DFT results

When the reaction B2H6(g) → BH3* + BH3* (dissociative adsorption; the two halves go to opposite ends of two neighbouring dimers) at whichever two nearby dimer atoms give the lowest path (bare Si and bare Si) on clean Si(001)-2×1 (2.36 nm² cell) is calculated with r2SCAN+rVV10 (remark: this method missed its lab check on barriers), the ΔE‡ measured from the infinitely separated reactants is -0.32 eV.
When the reaction Si-Si + HCl → Si-Cl + H-Si of one molecule with one Si-Si bond in amorphous Si<sub>40</sub>O<sub>70</sub> cell representing SiOₓ at x = 1.75 (at one 2.35 Å bond selected for low transition-state energy, attacked Si coordinated by 3 O and 1 Si, leaving Si by 3 O and 1 Si, its other bonds at 105°, 112° and 116° to the breaking bond) is calculated with rev-vdW-DF2 on r2SCAN+rVV10 geometries (remark: barely checked against measurements; the glass is a bond-switching model; other bonds change too; probably about 0.2 eV too low, to judge by coupled cluster on molecules), the energy of the activated complex relative to the free gas and the bare glass is 1.07 eV and the activation energy relative to the molecule's lowest-energy state next to the bond is 1.50 eV.
When the reaction Si-Si + HBr → Si-Br + H-Si of one molecule with one Si-Si bond in hydrogenated amorphous silicon, with 10% H (modelled as H12Si108) (at one 2.33 Å bond picked for a low transition state, with the attacked Si bonded to 4 Si, and the leaving Si to 4 Si at angles of 89°, 111° and 134° to the bond) is calculated with rev-vdW-DF2 on r2SCAN+rVV10 geometries (remark: barely checked against measurements; a learned potential made the glass; other bonds change too; some cells of the glass have a lower form; probably about 0.2 eV too low, to judge by coupled cluster on molecules; the attacked bond doesn't fully break), the energy of the activated complex relative to the free gas and the bare glass is -0.25 eV.
We ran PBE0-D3(BJ) on r2SCAN+rVV10 geometries on the reaction Si-O + H2 → Si-H + H-O of one molecule with one Si-O bond in amorphous phase of La<sub>2</sub>Si<sub>2</sub>O<sub>7</sub> (one representative site: d(Si–O) = 1.61 Å, attacked Si neighbors 4 O, leaving O neighbors 1 Si + 2 La, ∠Si–O–X = 95°, 139° from this bond) (remark: barely checked against measurements; a learned potential made the glass; other bonds change too; probably about 0.2 eV too low, to judge by coupled cluster on molecules; the search is unsure in glasses with a metal; the attacked bond doesn't fully break) and found that its energy of the activated complex relative to the free gas and the bare glass is 2.45 eV.
We ran r2SCAN on r2SCAN+rVV10 geometries on the reaction Si-C + H2 → Si-H + H-C of one molecule with one Si-C bond in a-SiCN:H with 21 at.% H (modeled as Si<sub>46</sub>N<sub>32</sub>C<sub>26</sub>H<sub>28</sub>) (one bond chosen for a low TS, 2.09 Å long, coordination 2 N + 2 C at the attacked Si and 1 H + 3 Si at the leaving C, angles to the bond at that C 101°, 111°, 129°) (remark: barely checked against measurements; the glass is a bond-switching model; other bonds change too; this glass's gap and easiest reactions may be those of defects; probably about 0.2 eV too low, to judge by coupled cluster on molecules) and found that its energy of the activated complex relative to the free gas and the bare glass is 1.63 eV and its activation energy relative to the molecule's lowest-energy state next to the bond is 0.74 eV.
When the reaction Ti-O + NH3 → Ti-NH2 + H-O of one molecule with one Ti-O bond in amorphous phase of TiSi<sub>2</sub>O<sub>6</sub> (breaking one 1.82 Å bond, chosen for its low saddle-point energy, between an attacked Ti with 4 O ligands and a leaving O linking 2 Ti at an angle of 131°) is calculated with r2SCAN on r2SCAN+rVV10 geometries (remark: barely checked against measurements; a learned potential made the glass; other bonds change too; probably about 0.2 eV too low, to judge by coupled cluster on molecules; the search is unsure in glasses with a metal; a higher saddle may lie on the way), the energy of the activated complex relative to the free gas and the bare glass is 0.28 eV and the activation energy relative to the molecule's lowest-energy state next to the bond is 1.01 eV.
We ran rev-vdW-DF2//r2SCAN+rVV10 on the etch step (*N)SiF3 + HF(g) + H2O(g) → *NH + H2O(g) + SiF4(g) (HF breaking the last Si-N back bond, with H2O as the proton's relay; once the site has reacted with 2 HF) on Si<sub>3</sub>N<sub>4</sub> (amorphous, surface NH<sub>2</sub>: 4.3 nm⁻², surface NH: 4.3 nm⁻²) (Si center with bond distances of 1.58, 1.58 and 1.58 Å to F and 1.67 Å to N before reaction, 1.67 Å bond cleaved, 1.16 nm² simulation cell) (remark: r2SCAN+rVV10 missed its lab check on barriers; its edge-sharing tetrahedra may be unusually reactive; one patch of a glass that a learned potential made; one site of one small amorphous model; the surface is metastable, as it has a lower form) and found that its transition-state energy minus the sum of the isolated reactant energies is 0.04 eV and its reverse barrier height measured from the adsorbed product state is 0.91 eV.